Calculations on a surface Ru atom (bonded to 6 Al and 4 Ru, and to C of the adsorbate; 0.2 Å above the adsorbate-free surface's top heavy atom) beside reacted CF3 (split into CF (on Ru) and 2 × F (on Al and Ru)) on pristine RuAl(110) (coverage 1.00 per nm²) with r²SCAN on r²SCAN+rVV10 geometries (remark: other products may be lower) yield a Ru Bader charge (ground state) of -1.33 e and an atoms-in-molecules (AIM) charge on Ru with the core vacancy present and its charge counted of -1.36 e.

With ωB97M-V//PBE0-D3(BJ), we obtain for the gas-phase reaction Zr(NMe2)3 → Zr(NMe2)2 + NMe2 (remark: not checked against measurements; spin-contaminated; a ground state's spin is unsure) a bond strength as the dissociation enthalpy at T = 298 K of 373.7 kJ/mol, a ΔG_rxn at 298 K and 1 bar of 322 kJ/mol, a ΔG_rxn at 500 K and 1 bar of 285 kJ/mol and a ΔG_rxn at 700 K and 1 bar of 249 kJ/mol.

With r²SCAN+rVV10, we obtain for the reaction Hf(NMe2)4 → C8H23HfN4* + H* (by C-H scission; Hf(NMe2)4 = tetrakis(dimethylamido)hafnium) at a full inhibitor layer of CF3COOH (bound by CF3COOH → C2O2F3* + ½ H2; 6.1 per nm²), less one molecule per cell, on bare (111) face of copper (1.48 nm² cell) a reacting C-H distance at the transition state of 1.66 Å, a reacting H-Cu distance at the transition state of 1.64 Å and a reacting C-Cu distance at the transition state of 3.04 Å.

Calculations on tetrakis(dimethylamido)zirconium adsorbed on a full inhibitor layer of (dimethylamino)trimethylsilane (bound by SiMe3(NMe2) + H* → SiC3H9* + C2H7N; 2.8 per nm²) on amorphous SiO2 with 4.1 OH per nm² (1.45 nm² cell, gas at 10 Pa) with transition-state theory on r²SCAN+rVV10 (remark: not checked against measurements; one patch of a glass that a learned potential made; the slab has a lower form; with estimated vibrations) yield a log10(θ) at adsorption-desorption equilibrium for the intact molecule, 250 °C, reactions ignored of -8.8.

Calculations on a freestanding Hf0.5Zr0.5O2 membrane with (100) faces and 8 cation layers, derived from the tetragonal P42/nmc polymorph (indexed on a 3.6 × 3.6 × 5.2 Å cell, Hf and Zr in alternate planes, in-plane lattice relaxed, with areas as cut, bare) with one-shot HSE06 on r²SCAN+rVV10 orbitals and geometries (remark: not checked against measurements; the film left that phase as it relaxed, and what it became depends on the search) yield a surface excess energy per unit area relative to the parent crystal, averaged over both sides of 0.722 J m-2 and an energy with respect to the bulk monoclinic (P21/c) phase of 334.4 meV per cation.

With HSE06 on r²SCAN geometries, we obtain for a Ga atom (neighbours O at 1.87, 1.91, 1.94, 1.96 and 2.05 Å; nearest metal Ga at 2.93 Å; 2.72 Å from the defect) at interstitial H (charge +1; as a hydroxyl; nearest metals Ga at 2.4 Å, Ga at 2.5 Å, Ga at 2.5 Å, Ga at 2.7 Å and Ga at 2.8 Å) in amorphous-phase Ga2O3 (remark: such values missed their lab check; a learned potential made the glass) a ⁷¹Ga quadrupolar coupling constant C_Q of -8.1 MHz and a η (EFG) of 0.86.

With rev-vdW-DF2, we obtain for CH3C(CH2)CH3(ads) on CoAl(110) with Al/Co termination a change in zero-point energy upon adsorption of -0.01 eV, a q_Bader(ads) of -0.58 e, a ΔΦ_ads at an area of 0.91 nm² per adsorbate of -0.75 eV and a highest adsorbate normal-mode frequency (harmonic approximation) of 2996 cm⁻¹.

With DFT-HSE06, we obtain for molybdenum on the hafnium site (Mo_{Hf}) in baddeleyite-type HfO2 (charge 0, spin 1, about C1 symmetry, nucleus: O with 2 Hf at 2.04 to 2.11 Å and 1 Mo at 2.05 Å, 2.05 Å from the atom with the most spin) a ¹⁷O hyperfine coupling (Axx + Ayy + Azz)/3 of 1.55 MHz, a ¹⁷O anisotropic HFCC A_aniso (A∥ = A_iso + 2A_aniso) of -3.30 MHz, a ¹⁷O NQCC of -3.02 MHz, a quadrupole asymmetry parameter of 0.31, a net spin within the atom's Voronoi cell of 0.076 electrons and a p-orbital spin population in the atom's PAW sphere of 0.031 electrons.